## PtSn<sub>3</sub>S<sub>6</sub>Se<sub>2</sub> [P3m1, trigonal], +2.4% uniaxial strain along [11-20], other dimensions held
r2SCAN+D3(BJ) results
lowest optical phonon at the zone centre (negative if imaginary): 15.32 cm⁻¹

## Mg<sub>4</sub>Rb<sub>2</sub>KCsSb<sub>4</sub> [I4mm, tetragonal]
r2SCAN+D3(BJ)-ATM+SOC results
formation energy: -0.74 eV/atom

## ordered Sc<sub>0.75</sub>In<sub>0.25</sub>N [Pm-3m, cubic], -2% uniaxial strain along [111]
r2SCAN meta-GGA results
lattice constant a: 4.536 Å
density: 5.442 g/cm³
mean distance to the nearest neighbour: 2.268 Å
shortest distance from N to its first shell of neighbours: 2.268 Å
longest distance from N to its first shell of neighbours: 2.268 Å
mean transverse strain: 0.402 %

## Sr4ZnIn [P4/mmm], +2.4% uniaxial strain along [001], other dimensions held
HSE06 hybrid DFT results
remark: without LO-TO splitting
highest zone-center phonon frequency: 109 cm-1

## ordered MgSe<sub>0.5</sub>Te<sub>0.5</sub> [R-3m, rhombohedral]
DFT (PBEsol) results
bulk modulus: 57 GPa

## Sc2ZnIn [Fm-3m], on the lattice of Sc2ZnAl
r2SCAN meta-GGA results
density of states within about 0.2 eV of the Fermi level: 0.688 states/eV per atom
mean Fermi velocity: 2.982 10⁵ m/s
Drude plasma energy (mean over directions): 3.225 eV
resistivity times mean free path, ρλ (mean over directions): 16.81 10⁻¹⁶ Ω m²

## TiHf<sub>2</sub>Sb [P4/mmm, tetragonal]
DFT (PBEsol) results
bulk modulus: 122 GPa

## A15 SnMo<sub>3</sub> [Pm-3n, cubic]
HSE06 hybrid DFT results
density of states within about 0.2 eV of the Fermi level: 0.424 states/eV per atom